Relaxed structures from a DFT study of a neutral Te atom on Si's site in clean Si(001)-2×1, strained by +3.0% in its plane

They can include metastable forms and reference structures, such as a clean host or a free molecule. Learned potentials proposed many of the starting structures, and made any amorphous part.

A slab (H32Si223Te), relaxed in r2SCAN+rVV10 with the first 64 atoms held:
256
Lattice="15.836 0 0 0 15.836 0 0 0 30" pbc="T T F"
H 1.154 1.98 6
H 2.805 1.98 6
H 5.113 1.98 6
H 6.764 1.98 6
H 9.072 1.98 6
H 10.723 1.98 6
H 13.031 1.98 6
H 14.682 1.98 6
H 1.154 5.939 6
H 2.805 5.939 6
H 5.113 5.939 6
H 6.764 5.939 6
H 9.072 5.939 6
H 10.723 5.939 6
H 13.031 5.939 6
H 14.682 5.939 6
H 1.154 9.898 6
H 2.805 9.898 6
H 5.113 9.898 6
H 6.764 9.898 6
H 9.072 9.898 6
H 10.723 9.898 6
H 13.031 9.898 6
H 14.682 9.898 6
H 1.154 13.857 6
H 2.805 13.857 6
H 5.113 13.857 6
H 6.764 13.857 6
H 9.072 13.857 6
H 10.723 13.857 6
H 13.031 13.857 6
H 14.682 13.857 6
Si 0 1.98 6.942
Si 3.959 1.98 6.942
Si 7.918 1.98 6.942
Si 11.877 1.98 6.942
Si 0 5.939 6.942
Si 3.959 5.939 6.942
Si 7.918 5.939 6.942
Si 11.877 5.939 6.942
Si 0 9.898 6.942
Si 3.959 9.898 6.942
Si 7.918 9.898 6.942
Si 11.877 9.898 6.942
Si 0 13.857 6.942
Si 3.959 13.857 6.942
Si 7.918 13.857 6.942
Si 11.877 13.857 6.942
Si 0 0 8.273
Si 3.959 0 8.273
Si 7.918 0 8.273
Si 11.877 0 8.273
Si 0 3.959 8.273
Si 3.959 3.959 8.273
Si 7.918 3.959 8.273
Si 11.877 3.959 8.273
Si 0 7.918 8.273
Si 3.959 7.918 8.273
Si 7.918 7.918 8.273
Si 11.877 7.918 8.273
Si 0 11.877 8.273
Si 3.959 11.877 8.273
Si 7.918 11.877 8.273
Si 11.877 11.877 8.273
Si 1.979 3.958 9.597
Si 5.938 3.957 9.604
Si 9.897 3.957 9.596
Si 13.857 3.958 9.605
Si 1.979 7.919 9.597
Si 5.938 7.92 9.604
Si 9.898 7.92 9.596
Si 13.857 7.919 9.605
Si 1.979 11.879 9.597
Si 5.939 11.879 9.605
Si 9.897 11.879 9.597
Si 13.857 11.879 9.604
Si 1.979 15.834 9.597
Si 5.939 15.834 9.605
Si 9.897 15.834 9.597
Si 13.857 15.834 9.604
Si 1.975 1.978 10.92
Si 5.937 1.979 10.936
Si 9.899 1.978 10.922
Si 13.861 1.978 10.934
Si 1.975 5.938 10.921
Si 5.934 5.938 10.932
Si 9.901 5.938 10.918
Si 13.861 5.938 10.934
Si 1.975 9.9 10.92
Si 5.937 9.898 10.935
Si 9.899 9.898 10.922
Si 13.861 9.899 10.934
Si 1.979 13.857 10.925
Si 5.938 13.857 10.939
Si 9.898 13.856 10.925
Si 13.858 13.857 10.938
Si 7.926 5.938 12.248
Si 0.008 1.975 12.261
Si 3.947 1.97 12.253
Si 7.926 1.971 12.257
Si 11.873 1.97 12.253
Si 0.008 5.938 12.262
Si 3.948 5.938 12.254
Si 11.871 5.938 12.254
Si 0.008 9.9 12.261
Si 3.946 9.908 12.252
Si 7.926 9.905 12.256
Si 11.873 9.908 12.252
Si 0.008 13.857 12.261
Si 3.95 13.857 12.261
Si 7.926 13.857 12.26
Si 11.87 13.856 12.259
Si 0.015 3.956 13.588
Si 3.929 3.953 13.576
Si 7.932 3.961 13.574
Si 11.891 3.953 13.576
Si 0.008 7.92 13.589
Si 3.922 7.925 13.573
Si 7.926 7.915 13.575
Si 11.885 7.924 13.572
Si 0.014 11.878 13.591
Si 3.946 11.88 13.593
Si 7.932 11.878 13.592
Si 11.874 11.88 13.592
Si 0.009 15.834 13.593
Si 3.941 15.834 13.592
Si 7.926 15.833 13.594
Si 11.868 15.833 13.591
Si 5.934 3.914 14.863
Si 9.91 3.913 14.917
Si 13.868 3.952 14.901
Si 13.858 7.924 14.9
Si 5.923 7.963 14.861
Si 9.905 7.965 14.913
Si 1.98 11.88 14.949
Si 5.94 11.884 14.891
Si 9.903 11.885 14.942
Si 13.863 11.88 14.897
Si 5.932 15.829 14.892
Si 9.897 15.827 14.943
Si 13.855 15.832 14.898
Si 1.977 3.952 14.953
Si 1.97 7.924 14.952
Si 1.974 15.832 14.95
Si 5.724 5.939 16.072
Si 10.11 5.94 16.148
Si 5.922 1.964 16.226
Si 13.864 1.973 16.218
Si 13.881 5.939 16.207
Si 5.92 9.912 16.223
Si 13.862 9.903 16.217
Si 5.933 13.856 16.221
Si 13.859 13.856 16.219
Si 1.974 1.973 16.292
Si 9.914 1.961 16.299
Si 1.955 5.938 16.283
Si 1.973 9.902 16.292
Si 9.914 9.914 16.297
Si 1.977 13.856 16.294
Si 9.902 13.856 16.296
Si 7.88 1.912 17.566
Si 3.987 1.968 17.592
Si 11.93 1.967 17.589
Si 15.797 1.973 17.591
Si 3.941 5.936 17.619
Te 7.868 5.945 17.6
Si 11.977 5.936 17.623
Si 15.796 5.939 17.601
Si 3.986 9.911 17.59
Si 11.928 9.911 17.588
Si 15.795 9.9 17.59
Si 7.878 9.957 17.561
Si 3.994 13.854 17.586
Si 7.877 13.856 17.577
Si 11.921 13.854 17.585
Si 15.795 13.857 17.588
Si 3.979 3.94 18.924
Si 11.926 3.938 18.923
Si 15.769 3.952 18.917
Si 4.018 7.936 18.918
Si 11.962 7.938 18.919
Si 15.806 7.923 18.921
Si 3.983 11.884 18.926
Si 7.844 11.902 18.931
Si 11.912 11.884 18.924
Si 15.765 11.879 18.916
Si 4.023 15.827 18.921
Si 7.885 15.803 18.938
Si 11.95 15.827 18.92
Si 15.804 15.832 18.921
Si 7.866 3.72 19.095
Si 7.901 8.152 19.093
Si 1.949 3.954 20.147
Si 2 7.921 20.144
Si 1.948 11.879 20.137
Si 9.874 11.888 20.133
Si 2.002 15.831 20.136
Si 9.928 15.826 20.134
Si 9.922 3.952 20.186
Si 9.972 7.933 20.186
Si 5.867 3.942 20.414
Si 13.844 3.954 20.373
Si 5.917 7.931 20.411
Si 13.889 7.92 20.373
Si 5.905 11.883 20.368
Si 13.835 11.878 20.365
Si 5.953 15.826 20.369
Si 13.882 15.832 20.365
Si 9.897 1.946 21.445
Si 1.978 1.97 21.425
Si 1.98 5.939 21.421
Si 9.888 5.943 21.448
Si 1.978 9.904 21.422
Si 9.896 9.935 21.447
Si 1.977 13.855 21.424
Si 9.895 13.858 21.427
Si 13.861 1.971 21.743
Si 13.86 5.937 21.741
Si 13.859 9.902 21.743
Si 13.857 13.855 21.741
Si 5.926 1.951 21.769
Si 5.937 5.937 21.766
Si 5.925 9.923 21.77
Si 5.931 13.854 21.753
Si 3.816 1.876 22.948
Si 11.758 1.879 22.942
Si 0.129 2.065 22.934
Si 8.042 2.062 22.942
Si 0.13 5.848 22.931
Si 3.819 6.03 22.938
Si 11.756 6.02 22.935
Si 3.814 9.809 22.947
Si 11.758 9.814 22.943
Si 0.128 9.985 22.934
Si 8.04 9.995 22.947
Si 0.124 13.765 22.931
Si 8.043 13.761 22.934
Si 3.822 13.947 22.939
Si 11.751 13.943 22.929
Si 8.042 5.849 22.951
Si 2.955 3.955 23.615
Si 10.874 3.951 23.604
Si 1.003 7.916 23.614
Si 8.912 7.923 23.617
Si 2.95 11.881 23.626
Si 10.872 11.879 23.617
Si 0.998 15.831 23.619
Si 8.917 15.827 23.619
Si 0.727 3.957 24.285
Si 8.649 3.952 24.29
Si 3.23 7.916 24.305
Si 11.142 7.915 24.272
Si 0.72 11.877 24.284
Si 8.645 11.882 24.3
Si 3.224 15.826 24.307
Si 11.148 15.827 24.283

A slab (H32Si223Te, net moment 0.5 μB), relaxed in r2SCAN+rVV10 with the first 64 atoms held:
256
Lattice="15.836 0 0 0 15.836 0 0 0 30" pbc="T T F"
H 1.154 1.98 6
H 2.805 1.98 6
H 5.113 1.98 6
H 6.764 1.98 6
H 9.072 1.98 6
H 10.723 1.98 6
H 13.031 1.98 6
H 14.682 1.98 6
H 1.154 5.939 6
H 2.805 5.939 6
H 5.113 5.939 6
H 6.764 5.939 6
H 9.072 5.939 6
H 10.723 5.939 6
H 13.031 5.939 6
H 14.682 5.939 6
H 1.154 9.898 6
H 2.805 9.898 6
H 5.113 9.898 6
H 6.764 9.898 6
H 9.072 9.898 6
H 10.723 9.898 6
H 13.031 9.898 6
H 14.682 9.898 6
H 1.154 13.857 6
H 2.805 13.857 6
H 5.113 13.857 6
H 6.764 13.857 6
H 9.072 13.857 6
H 10.723 13.857 6
H 13.031 13.857 6
H 14.682 13.857 6
Si 0 1.98 6.942
Si 3.959 1.98 6.942
Si 7.918 1.98 6.942
Si 11.877 1.98 6.942
Si 0 5.939 6.942
Si 3.959 5.939 6.942
Si 7.918 5.939 6.942
Si 11.877 5.939 6.942
Si 0 9.898 6.942
Si 3.959 9.898 6.942
Si 7.918 9.898 6.942
Si 11.877 9.898 6.942
Si 0 13.857 6.942
Si 3.959 13.857 6.942
Si 7.918 13.857 6.942
Si 11.877 13.857 6.942
Si 0 0 8.273
Si 3.959 0 8.273
Si 7.918 0 8.273
Si 11.877 0 8.273
Si 0 3.959 8.273
Si 3.959 3.959 8.273
Si 7.918 3.959 8.273
Si 11.877 3.959 8.273
Si 0 7.918 8.273
Si 3.959 7.918 8.273
Si 7.918 7.918 8.273
Si 11.877 7.918 8.273
Si 0 11.877 8.273
Si 3.959 11.877 8.273
Si 7.918 11.877 8.273
Si 11.877 11.877 8.273
Si 1.98 0 9.598
Si 5.938 0 9.604
Si 9.899 0 9.597
Si 13.857 0 9.606
Si 5.936 3.94 9.597
Si 9.9 3.941 9.59
Si 1.979 3.956 9.598
Si 13.857 3.956 9.607
Si 1.98 7.918 9.6
Si 5.942 7.918 9.602
Si 9.894 7.918 9.595
Si 13.857 7.918 9.608
Si 1.979 11.881 9.598
Si 5.936 11.896 9.597
Si 9.9 11.895 9.59
Si 13.857 11.88 9.607
Si 1.977 1.978 10.925
Si 5.934 1.973 10.945
Si 9.903 1.973 10.931
Si 13.859 1.978 10.94
Si 1.972 5.936 10.922
Si 5.899 5.925 10.914
Si 9.937 5.925 10.901
Si 13.864 5.936 10.937
Si 1.972 9.9 10.922
Si 5.898 9.911 10.914
Si 9.936 9.91 10.901
Si 13.864 9.899 10.937
Si 1.977 13.858 10.925
Si 5.934 13.863 10.945
Si 9.902 13.863 10.931
Si 13.859 13.858 10.94
Si 7.925 5.687 12.117
Si 7.924 10.148 12.117
Si 7.927 1.95 12.258
Si 0.009 1.977 12.264
Si 3.946 1.974 12.263
Si 11.875 1.974 12.263
Si 0.009 5.935 12.267
Si 3.935 5.924 12.269
Si 11.883 5.925 12.27
Si 0.009 9.901 12.267
Si 3.935 9.912 12.268
Si 11.883 9.912 12.27
Si 0.009 13.859 12.264
Si 3.946 13.863 12.263
Si 7.927 13.886 12.258
Si 11.874 13.863 12.263
Si 0.009 0 13.596
Si 3.942 0 13.598
Si 7.927 0 13.607
Si 11.867 0 13.598
Si 3.941 3.948 13.598
Si 7.934 3.887 13.625
Si 11.88 3.948 13.599
Si 0.016 3.955 13.593
Si 0.01 7.918 13.59
Si 3.882 7.918 13.571
Te 7.931 7.918 13.592
Si 11.925 7.918 13.575
Si 0.016 11.881 13.593
Si 3.941 11.889 13.598
Si 7.934 11.949 13.626
Si 11.88 11.889 13.599
Si 5.93 0 14.901
Si 13.855 0 14.901
Si 5.93 3.942 14.901
Si 13.869 3.953 14.904
Si 13.88 7.918 14.915
Si 5.93 11.894 14.901
Si 13.869 11.883 14.904
Si 1.975 0 14.954
Si 9.9 0 14.954
Si 9.917 3.942 14.957
Si 1.977 3.953 14.957
Si 1.951 7.918 14.968
Si 1.978 11.883 14.957
Si 9.917 11.894 14.957
Si 5.704 7.918 15.061
Si 10.134 7.917 15.121
Si 5.937 1.97 16.228
Si 13.86 1.976 16.222
Si 13.864 5.931 16.221
Si 13.864 9.905 16.221
Si 5.936 13.866 16.228
Si 13.86 13.86 16.222
Si 1.978 1.976 16.299
Si 9.903 1.97 16.306
Si 1.976 5.932 16.298
Si 5.931 5.894 16.255
Si 9.912 5.893 16.337
Si 1.976 9.905 16.298
Si 5.931 9.943 16.256
Si 9.912 9.943 16.337
Si 1.979 13.86 16.299
Si 9.903 13.866 16.306
Si 3.996 1.977 17.592
Si 7.879 1.976 17.589
Si 11.925 1.977 17.592
Si 15.796 1.977 17.591
Si 3.982 5.929 17.609
Si 7.88 5.942 17.607
Si 11.943 5.928 17.611
Si 15.797 5.937 17.595
Si 3.982 9.906 17.609
Si 7.879 9.895 17.607
Si 11.943 9.907 17.611
Si 15.797 9.9 17.595
Si 3.996 13.858 17.592
Si 7.878 13.86 17.589
Si 11.926 13.858 17.592
Si 15.797 13.86 17.591
Si 4.033 0 18.919
Si 7.888 0 18.924
Si 11.955 0 18.921
Si 15.806 0.001 18.923
Si 3.987 3.947 18.933
Si 11.917 3.946 18.934
Si 7.847 3.952 18.921
Si 15.764 3.955 18.919
Si 4.033 7.918 18.922
Si 7.889 7.918 18.935
Si 11.955 7.918 18.924
Si 15.806 7.918 18.921
Si 3.987 11.889 18.933
Si 7.847 11.885 18.921
Si 11.917 11.889 18.934
Si 15.764 11.882 18.919
Si 2.009 0.001 20.128
Si 9.929 -0.001 20.128
Si 1.947 3.956 20.135
Si 9.872 3.957 20.131
Si 2.008 7.918 20.131
Si 9.932 7.918 20.135
Si 1.947 11.881 20.136
Si 9.873 11.879 20.131
Si 5.965 0 20.366
Si 13.886 0 20.369
Si 5.914 3.958 20.37
Si 13.839 3.956 20.374
Si 5.962 7.918 20.372
Si 13.888 7.918 20.372
Si 5.914 11.878 20.369
Si 13.84 11.88 20.375
Si 1.981 1.976 21.419
Si 9.898 1.977 21.416
Si 1.981 5.938 21.416
Si 9.9 5.936 21.418
Si 1.981 9.899 21.416
Si 9.9 9.9 21.417
Si 1.98 13.862 21.419
Si 9.899 13.859 21.416
Si 5.941 1.978 21.745
Si 13.861 1.977 21.748
Si 5.94 5.937 21.746
Si 13.86 5.938 21.746
Si 5.94 9.899 21.745
Si 13.86 9.899 21.747
Si 5.941 13.858 21.744
Si 13.862 13.859 21.749
Si 3.832 1.888 22.931
Si 11.749 1.891 22.929
Si 0.133 2.068 22.935
Si 8.049 2.07 22.931
Si 0.133 5.848 22.932
Si 8.05 5.846 22.93
Si 3.831 6.029 22.93
Si 11.75 6.031 22.93
Si 3.83 9.807 22.929
Si 11.75 9.807 22.93
Si 0.134 9.99 22.933
Si 8.05 9.986 22.928
Si 0.133 13.765 22.937
Si 8.049 13.767 22.93
Si 3.832 13.949 22.93
Si 11.75 13.947 22.93
Si 1.007 -0.001 23.635
Si 8.919 0 23.63
Si 2.96 3.958 23.628
Si 10.876 3.961 23.624
Si 1.004 7.918 23.63
Si 8.923 7.916 23.623
Si 2.957 11.878 23.624
Si 10.878 11.878 23.627
Si 3.236 0 24.281
Si 11.148 0.001 24.27
Si 0.733 3.959 24.278
Si 8.649 3.958 24.277
Si 3.233 7.918 24.276
Si 11.15 7.919 24.278
Si 0.732 11.876 24.285
Si 8.65 11.876 24.271

A slab (H32Si223Te), relaxed in r2SCAN+rVV10 with the first 64 atoms held:
256
Lattice="15.836 0 0 0 15.836 0 0 0 30" pbc="T T F"
H 1.154 1.98 6
H 2.805 1.98 6
H 5.113 1.98 6
H 6.764 1.98 6
H 9.072 1.98 6
H 10.723 1.98 6
H 13.031 1.98 6
H 14.682 1.98 6
H 1.154 5.939 6
H 2.805 5.939 6
H 5.113 5.939 6
H 6.764 5.939 6
H 9.072 5.939 6
H 10.723 5.939 6
H 13.031 5.939 6
H 14.682 5.939 6
H 1.154 9.898 6
H 2.805 9.898 6
H 5.113 9.898 6
H 6.764 9.898 6
H 9.072 9.898 6
H 10.723 9.898 6
H 13.031 9.898 6
H 14.682 9.898 6
H 1.154 13.857 6
H 2.805 13.857 6
H 5.113 13.857 6
H 6.764 13.857 6
H 9.072 13.857 6
H 10.723 13.857 6
H 13.031 13.857 6
H 14.682 13.857 6
Si 0 1.98 6.942
Si 3.959 1.98 6.942
Si 7.918 1.98 6.942
Si 11.877 1.98 6.942
Si 0 5.939 6.942
Si 3.959 5.939 6.942
Si 7.918 5.939 6.942
Si 11.877 5.939 6.942
Si 0 9.898 6.942
Si 3.959 9.898 6.942
Si 7.918 9.898 6.942
Si 11.877 9.898 6.942
Si 0 13.857 6.942
Si 3.959 13.857 6.942
Si 7.918 13.857 6.942
Si 11.877 13.857 6.942
Si 0 0 8.273
Si 3.959 0 8.273
Si 7.918 0 8.273
Si 11.877 0 8.273
Si 0 3.959 8.273
Si 3.959 3.959 8.273
Si 7.918 3.959 8.273
Si 11.877 3.959 8.273
Si 0 7.918 8.273
Si 3.959 7.918 8.273
Si 7.918 7.918 8.273
Si 11.877 7.918 8.273
Si 0 11.877 8.273
Si 3.959 11.877 8.273
Si 7.918 11.877 8.273
Si 11.877 11.877 8.273
Si 1.979 0 9.598
Si 5.938 0 9.605
Si 9.898 0 9.597
Si 13.857 0 9.606
Si 5.936 3.94 9.598
Si 9.9 3.941 9.591
Si 1.979 3.955 9.6
Si 13.857 3.955 9.607
Si 1.979 7.918 9.601
Si 5.941 7.918 9.6
Si 9.894 7.918 9.593
Si 13.856 7.918 9.609
Si 1.979 11.881 9.599
Si 5.936 11.896 9.598
Si 9.9 11.895 9.591
Si 13.857 11.88 9.608
Si 1.977 1.977 10.927
Si 5.934 1.973 10.947
Si 9.904 1.973 10.933
Si 13.86 1.977 10.941
Si 1.971 5.936 10.923
Si 5.895 5.929 10.916
Si 9.94 5.929 10.903
Si 13.865 5.936 10.937
Si 1.971 9.9 10.922
Si 5.895 9.908 10.915
Si 9.939 9.907 10.903
Si 13.864 9.899 10.938
Si 1.977 13.859 10.927
Si 5.933 13.863 10.947
Si 9.903 13.863 10.933
Si 13.86 13.858 10.941
Si 7.925 5.717 12.123
Si 7.923 10.119 12.123
Si 0.009 1.978 12.266
Si 3.945 1.973 12.265
Si 7.927 1.955 12.259
Si 11.876 1.973 12.266
Si 0.009 5.934 12.269
Si 3.932 5.924 12.272
Si 11.886 5.925 12.273
Si 0.008 9.902 12.269
Si 3.932 9.912 12.271
Si 11.886 9.911 12.273
Si 0.009 13.858 12.266
Si 3.944 13.863 12.265
Si 7.927 13.881 12.259
Si 11.875 13.863 12.265
Si 0.015 0 13.597
Si 3.947 0 13.603
Si 7.933 0 13.611
Si 11.874 0 13.603
Si 3.933 3.947 13.599
Si 7.927 3.898 13.631
Si 11.875 3.948 13.6
Si 0.01 3.955 13.597
Si 0.016 7.918 13.59
Si 3.882 7.918 13.577
Te 7.936 7.918 13.614
Si 11.938 7.918 13.58
Si 0.01 11.881 13.597
Si 3.933 11.889 13.599
Si 7.927 11.937 13.632
Si 11.875 11.889 13.6
Si 5.938 0 14.904
Si 13.865 0 14.904
Si 5.918 3.943 14.904
Si 13.861 3.953 14.907
Si 13.893 7.919 14.918
Si 5.919 11.893 14.904
Si 13.861 11.882 14.908
Si 1.981 0 14.958
Si 9.908 -0.001 14.957
Si 9.912 3.945 14.959
Si 1.97 3.954 14.961
Si 1.954 7.917 14.971
Si 1.97 11.883 14.961
Si 9.912 11.892 14.959
Si 5.694 7.921 15.073
Si 10.163 7.915 15.135
Si 5.937 1.971 16.232
Si 13.861 1.976 16.225
Si 13.866 5.932 16.224
Si 13.865 9.904 16.224
Si 5.936 13.865 16.233
Si 13.861 13.86 16.226
Si 1.978 1.976 16.302
Si 9.903 1.971 16.309
Si 1.975 5.932 16.301
Si 5.928 5.893 16.262
Si 9.914 5.891 16.343
Si 1.974 9.904 16.301
Si 5.928 9.945 16.262
Si 9.914 9.943 16.343
Si 1.978 13.86 16.302
Si 9.902 13.865 16.308
Si 3.996 1.975 17.595
Si 7.879 1.98 17.592
Si 11.926 1.974 17.595
Si 15.797 1.98 17.595
Si 3.98 5.933 17.614
Si 7.879 5.938 17.608
Si 11.945 5.933 17.614
Si 15.797 5.933 17.599
Si 3.979 9.903 17.614
Si 7.879 9.898 17.609
Si 11.944 9.903 17.614
Si 15.796 9.903 17.598
Si 3.995 13.862 17.596
Si 7.879 13.855 17.592
Si 11.925 13.862 17.595
Si 15.797 13.856 17.595
Si 3.991 0 18.927
Si 7.847 0 18.92
Si 11.913 0 18.926
Si 15.766 0 18.921
Si 4.028 3.947 18.932
Si 11.96 3.947 18.931
Si 7.889 3.953 18.928
Si 15.807 3.955 18.927
Si 3.99 7.918 18.932
Si 7.846 7.918 18.93
Si 11.914 7.918 18.932
Si 15.764 7.918 18.919
Si 4.027 11.889 18.932
Si 7.889 11.883 18.928
Si 11.959 11.889 18.932
Si 15.807 11.88 18.926
Si 1.953 0 20.135
Si 9.872 0.001 20.128
Si 2.004 3.957 20.141
Si 9.931 3.959 20.133
Si 1.949 7.918 20.136
Si 9.873 7.919 20.134
Si 2.004 11.877 20.141
Si 9.93 11.877 20.133
Si 5.915 0 20.367
Si 13.836 0 20.37
Si 5.965 3.959 20.371
Si 13.891 3.957 20.377
Si 5.913 7.918 20.373
Si 13.838 7.918 20.374
Si 5.965 11.877 20.371
Si 13.89 11.879 20.377
Si 1.982 1.975 21.423
Si 9.901 1.978 21.415
Si 1.979 5.938 21.419
Si 9.899 5.938 21.416
Si 1.98 9.896 21.421
Si 9.899 9.899 21.417
Si 1.982 13.859 21.421
Si 9.9 13.859 21.414
Si 5.942 1.978 21.743
Si 13.862 1.977 21.748
Si 5.94 5.937 21.746
Si 13.862 5.939 21.748
Si 5.941 9.899 21.745
Si 13.862 9.898 21.748
Si 5.942 13.858 21.744
Si 13.862 13.859 21.749
Si 0.133 1.889 22.934
Si 8.051 1.886 22.927
Si 3.834 2.073 22.93
Si 11.751 2.072 22.928
Si 3.83 5.85 22.929
Si 11.75 5.848 22.929
Si 0.134 6.034 22.936
Si 8.05 6.03 22.929
Si 0.134 9.803 22.937
Si 8.05 9.805 22.93
Si 3.832 9.988 22.931
Si 11.751 9.989 22.929
Si 3.834 13.763 22.93
Si 11.75 13.765 22.927
Si 0.134 13.948 22.933
Si 8.051 13.95 22.926
Si 2.968 0 23.622
Si 10.877 0.002 23.62
Si 1.006 3.962 23.619
Si 8.926 3.959 23.618
Si 2.955 7.92 23.621
Si 10.876 7.919 23.624
Si 1.01 11.874 23.618
Si 8.924 11.876 23.618
Si 0.743 -0.001 24.274
Si 8.65 0 24.278
Si 3.232 3.961 24.276
Si 11.151 3.96 24.279
Si 0.73 7.918 24.296
Si 8.648 7.917 24.28
Si 3.236 11.876 24.281
Si 11.15 11.878 24.277
